CsAg2In2As3 (P-4m2), +0.75% biaxial strain in the (001) plane | DFT (PBEsol) | lattice strain perpendicular to the (001) planes: -0.886 %
tetragonal intermetallic VW (I4<sub>1</sub>/amd), -3% biaxial strain parallel to (001) | DFT (PBEsol) | lattice strain perpendicular to the (001) planes: 3.078 %
orthorhombic intermetallic AuCuSn<sub>8</sub> (C222), +1% biaxial strain parallel to (001) | DFT (PBE) (remark: doubtful) | lattice strain perpendicular to the (001) planes: -0.724 %
CoNiSi2 (Pmn21), +2% biaxial strain in the (001) plane | DFT (PBEsol) | lattice strain perpendicular to the (001) planes: -1.763 %
Pb2FeNbO6 (P4/mmm), -1.2% biaxial strain in the (001) plane | DFT (PBE) (remark: not the ground state) | lattice strain perpendicular to the (001) planes: 1.322 %
tetragonal intermetallic MnFeNi<sub>6</sub> (P4/mmm), +0.5% biaxial strain parallel to (001) | DFT (PBEsol) | lattice strain perpendicular to the (001) planes: -0.551 %
Nb2CN (P4/mmm), -0.5% biaxial strain in the (001) plane | r2SCAN meta-GGA | lattice strain perpendicular to the (001) planes: 0.261 %
zinc silicate phase II, -1.5% biaxial strain parallel to (001) | r2SCAN meta-GGA | lattice strain perpendicular to the (001) planes: 2.057 %